Li3Ga3Ge (space group P-4m2) | r2SCAN meta-GGA | root mean square Fermi velocity: 5.91 10⁵ m/s | ωp (E ∥ a): 1.73 eV | plasma frequency along the b axis: 1.73 eV | ωp (E ∥ c): 1.74 eV
trigonal CmMnCo2Sn2 (space group P-3m1) | r2SCAN meta-GGA | elastic shear modulus: 43 GPa | Young modulus: 112 GPa
trigonal ZnSc9N10 (space group P-3m1) | r2SCAN meta-GGA | density: 4.30 g cm⁻³ | decomposition energy (negative if stable): 107 meV atom⁻¹ | atomization energy per atom: 6.14 eV atom⁻¹ | DOS(EF): 0.22 per eV per atom
monoclinic SrWO4 (space group P2_1/c) | r²SCAN+U | density: 6.96 g cm⁻³ | decomposition energy (negative if stable): 55 meV atom⁻¹; vs experiment: SrWO4 (scheelite, I41/a): density = 6.354 g/cm³
NaSiB6 (space group Imma) | r²SCAN+rVV10 | net magnetic moment μ: 0.0 μB/atom
Ac2Te3S2 (space group Cmmm) | r2SCAN meta-GGA | bulk modulus: 40 GPa
trigonal LaZnSiH (space group P3m1) | HSE06 hybrid DFT | heat of formation: -0.7 eV atom⁻¹
CaC2 (space group Pa-3) | HSE06 hybrid DFT | theoretical min. direct gap: 4.89 eV | density: 2.14 g cm⁻³ | decomposition energy (negative if stable): 164 meV atom⁻¹; vs experiment: CaC2 (tetragonal, I4/mmm): density = 2.22 g/cm³ (298 K)
hexagonal MgCo6Si6 (space group P6/mmm), (20-21)-oriented surface, no spin | r2SCAN meta-GGA | surface energy σ: 2.1 J/m2
α-CF4, (100)-oriented surface | r²SCAN+rVV10 | VBM depth below vacuum: 10.8 eV
trigonal MgZr2N3 (space group P-3m1) | r2SCAN meta-GGA | cell volume per atom: 12 Å³ per atom
hexagonal Cu4CdSn (space group P6_3mc) | r2SCAN meta-GGA | heat of formation: 0.0 eV atom⁻¹
monoclinic Ag2SiTe3 (space group Cc), temperature: 600, bands: hse06, carriers: electrons, doping: 19 | AMSET without the carriers' screening of phonons (r²SCAN's bands fitted to HSE06's, with spin-orbit coupling) | polar optical phonon (POP) fraction of intrinsic electron scattering at 600 K: 86 % | polar optical phonon scattering rate of electrons in the pure crystal at 600 K: 31.6 per ps | electrical conductivity at an electron concentration of 10¹⁹ cm⁻³ and 600 K (AMSET): 214 S/cm | Seebeck coefficient calculated with AMSET at 600 K and an electron concentration of 10¹⁹ cm⁻³: -156 uV/K
GdScWO6 (space group Pna21) | HSE06 hybrid DFT | heat of formation: -3.1 eV atom⁻¹
cubic Cu3Hf2Nb2O12 (space group Pn-3) | r²SCAN+U | density: 6.97 g cm⁻³ | decomposition energy (negative if stable): 24 meV atom⁻¹
monoclinic K2PrSbS4 (space group P2/c) | r²SCAN+rVV10 | heat of formation: -1.5 eV atom⁻¹
wurtzite CdS (space group P6_3mc) | HSE06 hybrid DFT | theoretical band gap: 2.2 eV; vs experiment: band gap = 2.4 eV (greenockite)
triclinic Os4Te3Se5 (space group P1) | HSE06 hybrid DFT | theoretical band gap: 0.6 eV
cadmoindite (CdIn2S4) | HSE06 hybrid DFT | theoretical min. direct gap: 2.36 eV | density: 4.81 g cm⁻³ | decomposition energy (negative if stable): -28 meV atom⁻¹; vs experiment: smallest direct gap = 2.5 eV (300 K, reflectivity), density = 4.85 g/cm³ (cadmoindite, given as specific gravity)
triclinic Mg2Zn5Al2O14H14Br4Cl2F4 (space group P1) | HSE06 hybrid DFT | theoretical band gap: 3.3 eV
tetragonal Ta2SiO6 (space group P4_2/mnm), temperature: 300, grain: 20 | r2SCAN meta-GGA | lattice thermal conductivity along the most conductive direction at room temperature (BTE, r2SCAN): 29.06 W m⁻¹ K⁻¹ | average LTC at room temperature excluding isotope scattering, from r2SCAN Boltzmann transport calculations: 26.31 W m⁻¹ K⁻¹ | relative weight of four-phonon processes in the scattering of heat-conducting phonons at room temperature (r2SCAN Boltzmann transport): 2.5 % | phonon mean free path at which the normalized cumulative κL reaches 0.5 (BTE with r2SCAN, T = 300 K): 108.9 nm | κL along a at room temperature (BTE, r2SCAN): 24.86 W m⁻¹ K⁻¹ | κL along b at room temperature (r2SCAN, phonon BTE): 24.86 W m⁻¹ K⁻¹
orthorhombic VSbO3 (space group Pnma) | r²SCAN+U | net magnetic moment μ: 0.4 μB/atom
tetragonal Bi2Sb (space group I4/mmm), (102)-oriented surface | r²SCAN+rVV10 | surface energy σ: 0.4 J/m2
monoclinic Zn2Be3Si5N10 (space group Pc) | HSE06 hybrid DFT | cell volume per atom: 9 Å³ per atom